First-principles data

| formula | case | theory | remark | result |
|---|---|---|---|---|
| gaseous EtCp | name: ethylcyclopentadienyl radical | binary-encounter-Bethe (BEB) theory on Hartree-Fock orbitals with an ωB97M-V threshold | its ionization threshold is unsure | maximum total electron ionization cross section σ_max 16.0 Å² |
| gaseous GaH2(NEtMe) | name: (ethylmethylamido)dihydridogallium | binary-encounter-Bethe (BEB) theory on Hartree-Fock orbitals with an ωB97M-V threshold | not checked against measurements | maximum total electron ionization cross section σ_max 14.1 Å²; E(σ_max) for electron-impact ionization 75 eV |
| gaseous BMe2(NHtBu) | name: (tert-butylamino)dimethylborane | binary-encounter-Bethe (BEB) theory on Hartree-Fock orbitals with an ωB97M-V threshold | not checked against measurements | maximum total electron ionization cross section σ_max 20.3 Å²; E(σ_max) for electron-impact ionization 76 eV |
| gaseous GaMe2(OSiH3) | name: dimethyl(siloxo)gallium | binary-encounter-Bethe (BEB) theory on Hartree-Fock orbitals with an ωB97M-V threshold | not checked against measurements | maximum total electron ionization cross section σ_max 13.9 Å²; E(σ_max) for electron-impact ionization 76 eV |
| gaseous Ti(NH2)2(NMe2)2 | name: diamidobis(dimethylamido)titanium | binary-encounter-Bethe (BEB) theory on Hartree-Fock orbitals with an ωB97M-V threshold | not checked against measurements; Hartree-Fock's electronic state may differ from DFT's | maximum total electron ionization cross section σ_max 24.3 Å²; E(σ_max) for electron-impact ionization 77 eV |
| gaseous TiCl(OMe)3 | name: chlorotrimethoxotitanium | binary-encounter-Bethe (BEB) theory on Hartree-Fock orbitals with an ωB97M-V threshold | not checked against measurements; Hartree-Fock's electronic state may differ from DFT's | maximum total electron ionization cross section σ_max 18.7 Å²; E(σ_max) for electron-impact ionization 84 eV |
| gaseous Bi(OtBu) | name: (tert-butoxo)bismuth | binary-encounter-Bethe (BEB) theory on Hartree-Fock orbitals with an ωB97M-V threshold | not checked against measurements | maximum total electron ionization cross section σ_max 16.7 Å²; E(σ_max) for electron-impact ionization 70 eV |
| gaseous ReO2Cl2 | name: dichlorodioxorhenium | binary-encounter-Bethe (BEB) theory on Hartree-Fock orbitals with an ωB97M-V threshold | not checked against measurements; its ionization threshold is unsure; Hartree-Fock's electronic state may differ from DFT's | maximum total electron ionization cross section σ_max 11.6 Å²; E(σ_max) for electron-impact ionization 85 eV |
| gaseous HfF(NH3) | name: amminefluorohafnium | binary-encounter-Bethe (BEB) theory on Hartree-Fock orbitals with an ωB97M-V threshold | not checked against measurements; its ionization threshold is unsure; Hartree-Fock's electronic state may differ from DFT's | maximum total electron ionization cross section σ_max 10.1 Å²; E(σ_max) for electron-impact ionization 61 eV |
| gaseous BMeF | name: fluoro(methyl)boron | binary-encounter-Bethe (BEB) theory on Hartree-Fock orbitals with an ωB97M-V threshold | not checked against measurements | maximum total electron ionization cross section σ_max 5.59 Å²; E(σ_max) for electron-impact ionization 83 eV |
| gaseous Rh(O2CH)2 | name: bis(formato)rhodium | binary-encounter-Bethe (BEB) theory on Hartree-Fock orbitals with an ωB97M-V threshold | not checked against measurements; Hartree-Fock's electronic state may differ from DFT's | maximum total electron ionization cross section σ_max 13.0 Å²; E(σ_max) for electron-impact ionization 98 eV |
| gaseous Ti(NMe2)2(OH) | name: bis(dimethylamido)(hydroxo)titanium | binary-encounter-Bethe (BEB) theory on Hartree-Fock orbitals with an ωB97M-V threshold | not checked against measurements; Hartree-Fock's electronic state may differ from DFT's | maximum total electron ionization cross section σ_max 21.0 Å²; E(σ_max) for electron-impact ionization 78 eV |
| gaseous W(C2H4)(CO)4 | name: tetracarbonyl(ethylene)tungsten | binary-encounter-Bethe (BEB) theory on Hartree-Fock orbitals with an ωB97M-V threshold | not checked against measurements; Hartree-Fock's electronic state may differ from DFT's | maximum total electron ionization cross section σ_max 20.4 Å²; E(σ_max) for electron-impact ionization 84 eV |
| gaseous AsOI2 | name: diiodooxoarsenic | binary-encounter-Bethe (BEB) theory on Hartree-Fock orbitals with an ωB97M-V threshold | not checked against measurements | maximum total electron ionization cross section σ_max 14.1 Å²; E(σ_max) for electron-impact ionization 60 eV |
| gaseous BMe2F | name: fluorodimethylborane | binary-encounter-Bethe (BEB) theory on Hartree-Fock orbitals with an ωB97M-V threshold | not checked against measurements | maximum total electron ionization cross section σ_max 8.22 Å²; E(σ_max) for electron-impact ionization 84 eV |
| gaseous SeO(OH)2 | name: dihydroxooxoselenium | binary-encounter-Bethe (BEB) theory on Hartree-Fock orbitals with an ωB97M-V threshold | not checked against measurements | maximum total electron ionization cross section σ_max 7.71 Å²; E(σ_max) for electron-impact ionization 94 eV |
| gaseous InCl(OMe) | name: chloro(methoxo)indium | binary-encounter-Bethe (BEB) theory on Hartree-Fock orbitals with an ωB97M-V threshold | not checked against measurements | maximum total electron ionization cross section σ_max 11.3 Å²; E(σ_max) for electron-impact ionization 79 eV |
| gaseous [Al(NMe2)3]2 | name: tris(dimethylamido)aluminium dimer | binary-encounter-Bethe (BEB) theory on Hartree-Fock orbitals with an ωB97M-V threshold | not checked against measurements | maximum total electron ionization cross section σ_max 50.9 Å²; E(σ_max) for electron-impact ionization 76 eV |
| gaseous MoH3 | name: molybdenum trihydride | binary-encounter-Bethe (BEB) theory on Hartree-Fock orbitals with an ωB97M-V threshold | not checked against measurements; Hartree-Fock's electronic state may differ from DFT's | maximum total electron ionization cross section σ_max 6.81 Å²; E(σ_max) for electron-impact ionization 64 eV |
| gaseous ZrF4(NCMe) | name: (acetonitrile)tetrafluorozirconium | binary-encounter-Bethe (BEB) theory on Hartree-Fock orbitals with an ωB97M-V threshold | not checked against measurements; its ionization threshold is unsure; Hartree-Fock's electronic state may differ from DFT's | maximum total electron ionization cross section σ_max 12.4 Å²; E(σ_max) for electron-impact ionization 106 eV |
| gaseous HfH2Cl | name: chlorodihydridohafnium | binary-encounter-Bethe (BEB) theory on Hartree-Fock orbitals with an ωB97M-V threshold | not checked against measurements; Hartree-Fock's electronic state may differ from DFT's | maximum total electron ionization cross section σ_max 8.77 Å²; E(σ_max) for electron-impact ionization 63 eV |
| gaseous GeH2(vinyl) | name: dihydrido(vinyl)germanium | binary-encounter-Bethe (BEB) theory on Hartree-Fock orbitals with an ωB97M-V threshold | not checked against measurements | maximum total electron ionization cross section σ_max 9.23 Å²; E(σ_max) for electron-impact ionization 64 eV |
| gaseous GeF4(SMe2) | name: (dimethyl sulfide)tetrafluorogermanium | binary-encounter-Bethe (BEB) theory on Hartree-Fock orbitals with an ωB97M-V threshold | not checked against measurements | maximum total electron ionization cross section σ_max 14.0 Å²; E(σ_max) for electron-impact ionization 95 eV |
| gaseous Co(CO)2 | name: dicarbonylcobalt | binary-encounter-Bethe (BEB) theory on Hartree-Fock orbitals with an ωB97M-V threshold | not checked against measurements; Hartree-Fock's electronic state may differ from DFT's | maximum total electron ionization cross section σ_max 8.32 Å²; E(σ_max) for electron-impact ionization 96 eV |
| gaseous SiCl2I | name: dichloroiodosilyl radical | binary-encounter-Bethe (BEB) theory on Hartree-Fock orbitals with an ωB97M-V threshold | not checked against measurements | maximum total electron ionization cross section σ_max 13.9 Å²; E(σ_max) for electron-impact ionization 62 eV |
| gaseous InMe2(OH2) | name: aquadimethylindium | binary-encounter-Bethe (BEB) theory on Hartree-Fock orbitals with an ωB97M-V threshold | not checked against measurements | maximum total electron ionization cross section σ_max 13.0 Å²; E(σ_max) for electron-impact ionization 74 eV |
| gaseous SnO | name: tin monoxide | binary-encounter-Bethe (BEB) theory on Hartree-Fock orbitals with an ωB97M-V threshold | its ionization threshold is unsure | maximum total electron ionization cross section σ_max 5.71 Å² |
| gaseous CoOF | name: fluorooxocobalt | binary-encounter-Bethe (BEB) theory on Hartree-Fock orbitals with an ωB97M-V threshold | not checked against measurements; its ionization threshold is unsure; Hartree-Fock's electronic state may differ from DFT's | maximum total electron ionization cross section σ_max 5.04 Å²; E(σ_max) for electron-impact ionization 120 eV |
| gaseous c-Si6H12 | name: cyclohexasilane | binary-encounter-Bethe (BEB) theory on Hartree-Fock orbitals with an ωB97M-V threshold | - | maximum total electron ionization cross section σ_max 24.1 Å² |
| gaseous Ir(dmae)2 | name: bis(2-dimethylaminoethoxo)iridium | binary-encounter-Bethe (BEB) theory on Hartree-Fock orbitals with an ωB97M-V threshold | not checked against measurements; its ionization threshold is unsure; Hartree-Fock's electronic state may differ from DFT's | maximum total electron ionization cross section σ_max 34.8 Å²; E(σ_max) for electron-impact ionization 79 eV |
| gaseous TaH2F3 | name: trifluorodihydridotantalum | binary-encounter-Bethe (BEB) theory on Hartree-Fock orbitals with an ωB97M-V threshold | not checked against measurements; Hartree-Fock's electronic state may differ from DFT's | maximum total electron ionization cross section σ_max 7.07 Å²; E(σ_max) for electron-impact ionization 106 eV |
| gaseous CoCl2(OH2) | name: aquadichlorocobalt | binary-encounter-Bethe (BEB) theory on Hartree-Fock orbitals with an ωB97M-V threshold | not checked against measurements; Hartree-Fock's electronic state may differ from DFT's | maximum total electron ionization cross section σ_max 11.7 Å²; E(σ_max) for electron-impact ionization 76 eV |